First-principles data

| crystal | symmetry | system | functional | remark | result |
|---|---|---|---|---|---|
| VMo2NbS8 | Cm | - | PBEsol+DMFT | - | long-time d-shell moment in the paramagnet (maximum over sites) 0.328 μ_B; largest instantaneous d-shell magnetic moment 1.812 μ_B |
| Mg3CdZn4O8 | P3m1 | neutral O vacancy (site 3 of 8), 48-atom cell | CAM-B3LYP | - | calculated largest spacing between adjacent energy levels near the Fermi level 4.844 eV; calculated HOMO-LUMO gap 4.844 eV |
| NbIrCo4 | F-43m | neutral Ir-on-Co antisite, 24-atom cell | PBEsol+DMFT | - | long-time d-shell moment in the paramagnet (maximum over sites) 0.649 μ_B; largest instantaneous d-shell magnetic moment 1.735 μ_B |
| La3Pt4Ge2 | C2/m | - | BLYP | - | DOS within ~0.2 eV of E_F 0.652 states/eV per atom |
| Hf4Zr2VSb2 | Amm2 | - | OFR2 | - | DOS within ~0.4 eV of E_F 0.805 states/eV per atom; Zr6VSb2–Hf6VSb2 mixing energy (P-62m endmembers as reference) 24.89 meV per atom |
| CuPN2 | I-42d | Se-for-N substitution, 1 in 20 | HSE06 | - | unit cell dimension a 4.562 Å; unit-cell parameter c 7.752 Å; average of the 2 shortest interatomic distances from the doping site 2.204 Å; ΔV_atom/V_atom 4.947 % |
| Sr2YAsO6 | R-3 | Si-for-As substitution, 1 in 4 | HSE06 | doubtful: it includes the strain energy of another functional's geometry | ΔE_sub -1.57 eV |
| SrCu2Se2 | P-3m1 | (11-20) surface, 6.2 Å film | HSE06 | - | ionization potential (IP) 4.29 eV |
| BaCo2F6 | P-31m | - | HSEsol | - | calculated largest spacing between adjacent energy levels near the Fermi level 4.834 eV; calculated HOMO-LUMO gap 4.834 eV; largest on-site spin moment 2.725 μ_B |
| ZrCuGeAs | P4/nmm | Ni-for-Cu substitution, 1 in 8 | PBEsol | - | DOS within ~0.4 eV of E_F 0.212 states/eV per atom |
| rock-salt ZnO | Fm-3m | Pt substituting for Zn, 1 in 27 | LDA | doubtful: it includes the strain energy of another functional's geometry | ΔE_sub 4.11 eV |
| BaIrIn4 | Pmma | Ge-for-In substitution (next to 2 Ir), 1 in 16 | PBEsol | - | DOS within ~0.4 eV of E_F 0.309 states/eV per atom |
| CuAg3Sb4 | Cm | - | PBEsol | - | DOS within ~0.4 eV of E_F 0.430 states/eV per atom; AgSb–CuSb mixing energy (Cmcm endmembers as reference) 16.43 meV per atom |
| Ta4Nb4CN3 | P3m1 | neutral interstitial N, 48-atom cell, from the pure elements | PBEsol | - | E_f -1.62 eV |
| RhPtGa4 | P4/mmm | neutral antisite Pt on the Rh sublattice, 48-atom cell, from the pure elements | optPBE-vdW | doubtful: it includes the strain energy of another functional's geometry | E_f -0.31 eV |
| LaRhAsO | P4/nmm | neutral La vacancy, 32-atom cell, from the pure elements | HSE06 | doubtful: it includes the strain energy of another functional's geometry | E_f 6.18 eV |
| thortveitite (scandium pyrosilicate) | - | Nb-for-Sc substitution, 1 in 6 | PBEsol | - | ΔE_sub 5.03 eV |
| Pd13Al9 | P-3m1 | Sn-for-Al substitution (site 1 of 3), 1 in 18 | r2SCAN+rVV10 | doubtful: it includes the strain energy of another functional's geometry | ΔE_sub 0.80 eV |
| WMo2SSe5 | Cm | freestanding sheet, 2 layers | HSE06+D3 | - | cleavage energy E_cl 0.37 J m-2 |
| Ba2Ti13O22 | Cmce | C substituting for O (site 5 of 7), 1 in 44 | PBEsol | - | ΔE_sub 5.16 eV |
| BSF | Amm2 | Br-for-S substitution, 1 in 8 | r2SCAN+rVV10 | doubtful: the moment doesn't fit the electron count, so bands are partly filled on this k-mesh | total spin moment m_s of the cell 0.843 μ_B; largest on-site spin moment 0.052 μ_B |
| (100)-oriented Mg2HgZnSe4 surface | I-42m | 11.9 Å film | HSE06 | - | electron affinity (EA) 3.88 eV |
| YAu3Ga2 | C2/m | - | r2SCAN+SOC | - | DOS within ~0.4 eV of E_F 0.324 states/eV per atom |
| (100)-oriented CdHg2SeTe2 surface | Imm2 | 6.8 Å film | LDA | doubtful: it includes the strain energy of another functional's geometry | surface energy γ 0.32 J m-2 |
| AlB2-type zirconium boride | - | Al-for-B substitution, 1 in 16 | HSE06 | - | ΔE_sub 3.41 eV |
| Ag5CuSn2 | Fmm2 | - | r2SCAN+SOC | - | DOS within ~0.4 eV of E_F 0.264 states/eV per atom |
| MgZnMo2N4 | P-3m1 | neutral Mo vacancy, 32-atom cell, from the pure elements | BLYP | doubtful: it includes the strain energy of another functional's geometry | E_f 5.92 eV |
| (100)-oriented InGaSSe surface | Pmn21 | 9.7 Å film | PET-MAD-S 1.6+D3(BJ) (machine-learned potential) | - | surface energy γ 0.73 J m-2 |
| (010)-oriented In2AsSb surface | C2/m | 10.1 Å film | HSE06 | - | DOS within ~0.2 eV of E_F 0.208 states/eV per atom |
| HfPt4S2Se8 | Cm | - | rVV10 | - | atomic volume 22.6 Å³/atom |
| CaAlSiH | P3m1 | - | AM05 | - | atomic volume 16.8 Å³/atom |
| PdTeI2 | - | freestanding sheet | PBEsol | - | electron affinity (EA) 5.26 eV |